Calculated properties

Within GW (G₀W₀@HSE06), Cd$_{4}$SSe$_{2}$Te in Cm, #8 is found to have a theoretical band gap of 1.62 eV. Sn$_{2}$VTiO$_{8}$ in Immm, #71 was studied in rVV10+U, where its magnetic moment equals 0.08 Bohr magnetons per atom. Within SCAN, BaAgZn2 in R-3m is found to have an average DOS within approximately ±0.2 eV of the Fermi level of 0.590 states/eV per atom and a mean carrier speed at the Fermi energy of 5.530 10⁵ m/s. Within DFT-PBEsol, FrLiZnTeSe in C2221 is found to have a directional harmonic mean hole mass ⟨1/m$_{h}$*⟩⁻¹ of 0.420 m_e, a Voigt–Reuss–Hill shear modulus of 14.46 GPa, a Young's modulus (Voigt–Reuss–Hill average) of 36.38 GPa, a ν$_{VRH}$ of 0.258 and a polycrystalline P-wave velocity of 2.750 km/s. Al$_{3}$Ga$_{2}$P$_{4}$As in Imm2, #44 was studied in DFT-r2SCAN, where its static dielectric constant κ equals 10.4. Within DFT-HSE06, AgAuMg$_{2}$ in Fm$\bar{3}$m, #225 (starting from the Fm-3m structure) is found to have a theoretical band gap of 0.00 eV. Within DFT-HSE06, BaP$_{2}$ in I4$_{1}$/amd, #141 is found to have a volume per atom of 24.8 Å³ per atom. NiAgIn4 in P4/mmm (at 1.5 GPa) was studied in r2SCAN-L, where its average DOS within approximately ±0.2 eV of the Fermi level equals 0.386 states/eV per atom. Within PET-MAD-S 1.6+D3(BJ) (machine-learned potential), SbPS in P1 is found to have a volume per atom of 26.5 Å³ per atom. Within PET-OMAD-S (machine-learned potential), TaSrP$_{2}$O$_{8}$ in C2/m, #12 (+1% biaxial strain parallel to (001)) is found to have a volume per atom of 13.7 Å³ per atom. Within PBEsol+D3, Br$_{3}$F in Cmc2$_{1}$, #36 is found to have a CBM effective mass of 0.47 m_e. Within SG4, Mg$_{5}$CaGe$_{2}$O$_{2}$ in Imm2, #44 is found to have a volume per atom of 15.8 Å³ per atom.